Simulation summary

Crystal; Case; Method; Remark; Result
reaction Ru(dmpd)2* → Ru(dmpd)* + dmpd* on Ru(10-15) precovered with 5.9 NH per nm²; 1.69 nm² cell, dmpd: 2,4-dimethylpentadienyl; harmonic transition-state theory on RPBE//rev-vdW-DF2; "the layer rearranges into a higher form than its reference, and a lower one may exist; the search may have missed a lower arrangement of the layer; may be too fast, as any rise to the separated fragments isn't counted; DFT didn't follow the whole path; the reactant is unbound in this method, so this means little"; "log10 of the forward rate constant in s⁻¹ (200 °C) 13.0; log10 of the forward rate constant in s⁻¹ (300 °C) 13.1; log10 of the forward rate constant in s⁻¹ (400 °C) 13.1"
reaction C2H2* → 2 CH* on Al-terminated D023-ZrAl3(110); -; harmonic transition-state theory on optB88-vdW//rev-vdW-DF2; the same calculation in rev-vdW-DF2 missed its lab check on barriers; "log10 of the forward rate constant in s⁻¹ (200 °C) 3.0; log10 of the forward rate constant in s⁻¹ (300 °C) 4.8; log10 of the forward rate constant in s⁻¹ (400 °C) 6.1; log10 of the backward rate constant in s⁻¹ (300 °C, per site at unit coverages) 3.3; log10 of the reaction probability per collision from the gas (300 °C) 0.0"